SrPd<sub>2</sub>Ge<sub>2</sub>(101) surface [I4/mmm], Sr termination above Pd by r2SCAN meta-GGA → work function 2.0 eV
Sc<sub>5</sub>WRu<sub>6</sub>(001) surface [Cmmm], 3 Sc termination above 3 Ru by r2SCAN meta-GGA → work function 3.0 eV
YZn<sub>5</sub>(10-10) surface [P6/mmm], YZn termination above Zn by r2SCAN meta-GGA → work function 3.6 eV
Sr3MnN3 [P63/m], (10-11) surface, ending in Sr over SrN by r2SCAN meta-GGA → work function 2.5 eV
Sc3As2 [Pnma], (100) surface, ending in Sc over As and Sc by r2SCAN meta-GGA → work function 3.1 eV
Cu<sub>2</sub>Cr<sub>3</sub>GeS<sub>8</sub>(01-12) surface [R-3m], Cu termination above CrGeS<sub>4</sub> by r2SCAN meta-GGA → work function 5.6 eV
ordered Hf<sub>0.25</sub>Zr<sub>0.75</sub>N(100) surface [Pm-3m], HfZrN<sub>2</sub> termination above Zr<sub>2</sub>N<sub>2</sub> by r2SCAN meta-GGA → work function 2.2 eV
SrTiVO<sub>5</sub>(001) surface [C2/c], half a plane of O termination above half a plane of O and Ti by r2SCAN meta-GGA → work function 5.7 eV
Ba<sub>6</sub>Ag<sub>2</sub>N(001) surface [P2<sub>1</sub>/c], 2 Ba termination above N, 2 Ba, Ba, 2 Ag, Ba and 2 Ba by r2SCAN meta-GGA → work function 2.3 eV
Ta<sub>5</sub>Mn(100) surface [P4/mmm], Ta<sub>2</sub>Mn termination above 3 Ta by r2SCAN meta-GGA → work function 3.8 eV
Y<sub>3</sub>Mg<sub>3</sub>PdGa<sub>2</sub>(11-20) surface [P-62m], half a plane of Mg termination above 2 Y by r2SCAN meta-GGA → work function 2.8 eV
Hf3NbC4 [R-3m], (01-12) surface, ending in half a plane of Hf over 2 C by r2SCAN meta-GGA → work function 2.5 eV
PrRh2P2 [P4/nmm], (100) surface, ending in PrRh2P2 over PrRh2P2 by r2SCAN meta-GGA → work function 4.0 eV
SrRuO<sub>3</sub> (SRO) [C222<sub>1</sub>], (110) slab, Sr termination above O by r2SCAN meta-GGA → work function 3.1 eV; vs measured: SrRuO3 (Pnma): work function 5.3 eV (approximate value)
Ca2ZnSbN [P4/mmm], (100) surface, ending in half a plane of CaSb over CaZnN by r2SCAN meta-GGA → work function 3.0 eV
CaCu<sub>2</sub>Si<sub>2</sub>(001) surface [I4/mmm], Ca termination above Si by r2SCAN meta-GGA → work function 2.7 eV
ScMn<sub>4</sub>Al<sub>8</sub>(110) surface [I4/mmm], 2 Mn termination above 2 Al by r2SCAN meta-GGA → work function 4.3 eV
Ti<sub>3</sub>Zn<sub>3</sub>N(111) surface [Fd-3m], 3 Ti termination above ZnN<sub>3</sub> by r2SCAN meta-GGA → work function 3.6 eV
A15 vanadium-gallium(110) surface [Pm-3n], half a plane of V termination above 2 Ga by r2SCAN meta-GGA → work function 4.2 eV
Ta<sub>3</sub>S<sub>5</sub>(100) surface [P1], TaS termination above S and TaS by r2SCAN meta-GGA → work function 4.8 eV
TiCoPtZn [F-43m], (100) surface, ending in TiZn over CoPt by r2SCAN meta-GGA → work function 3.7 eV
Ni2FePdO6 [R3], (10-11) surface, ending in Ni over O by r2SCAN meta-GGA → work function 4.7 eV
GdNi<sub>4</sub>P<sub>2</sub>(100) surface [P4<sub>2</sub>/mnm], half a plane of Gd termination above Ni by r2SCAN meta-GGA → work function 2.8 eV
ordered Ta<sub>0.5</sub>Nb<sub>0.5</sub>C(10-11) surface [R-3m], C termination above Ta by r2SCAN meta-GGA → work function 5.0 eV
LaPd<sub>6</sub>Ga<sub>4</sub>(10-10) surface [P-6m2], La termination above Pd by r2SCAN meta-GGA → work function 2.8 eV
Ti<sub>3</sub>WB<sub>4</sub>(001) surface [Pm], half a plane of Ti termination above Ti, B, B and W by r2SCAN meta-GGA → work function 3.8 eV
CaHgPb [P63/mmc], (10-10) surface, ending in HgPb over 2 Ca by r2SCAN meta-GGA → work function 4.2 eV
YGe(100) surface [Pnma], Y termination above Ge by r2SCAN meta-GGA → work function 2.4 eV
Y<sub>4</sub>GaCBi(110) surface [Cmcm], Ga termination above Y by r2SCAN meta-GGA → work function 3.7 eV
tetragonal dimolybdenum boride(110) surface [I4/mcm], 2 Mo termination above Mo by r2SCAN meta-GGA → work function 4.7 eV
PrFeGe<sub>3</sub>(110) surface [I4mm], half a plane of Ge termination above PrFeGe by r2SCAN meta-GGA → work function 4.1 eV
Ta2NbMoB4 [Amm2], (102) surface, ending in Mo over 2 B by r2SCAN meta-GGA → work function 4.5 eV